First-principles data

RPBE//rev-vdW-DF2 gives Mo(NH)I2 adsorbed on Mo/N-terminated β-Mo2N(001) (remark: the same calculation in rev-vdW-DF2 missed its lab check; the program warned about an electronic state; some starts fell apart, so it may be short-lived) a formation energy ΔEf with respect to solid molybdenum and gaseous HI, NH3 and H2 of -2.42 eV.
r2SCAN+rVV10//rev-vdW-DF2 predicts that SiH3SiH on Si-terminated h-MoSi2(10-11) (remark: the same calculation in rev-vdW-DF2 missed its lab check; the surface itself rearranges; some starts fell apart, so it may be short-lived) has a formation energy relative to SiH4(g) and H2(g) of -1.49 eV.
RPBE//rev-vdW-DF2 predicts that CF2C(O)CHC(CF3)O adsorbed on Cu(111) (remark: the same calculation in rev-vdW-DF2 missed its lab check) has a formation energy w.r.t. H2O(g) + CH4(g) + HF(g) + H2(g) of 12.66 eV.
optB88-vdW//rev-vdW-DF2 gives Rh(CH3NC(CH3)NCH2)(CO)2 adsorbed on the Al/Rh-terminated RhAl(110) surface (remark: the same calculation in rev-vdW-DF2 missed its lab check; some starts fell apart, so it may be short-lived) a formation energy (reference states: Rh(s), CH4(g), NH3(g), H2O(g), H2(g)) of 6.19 eV.